CdZnGeO<sub>4</sub> (space group P2/m) | r2SCAN meta-GGA | mean distance between the germanium site and the 6 closest atoms 1.924 angstrom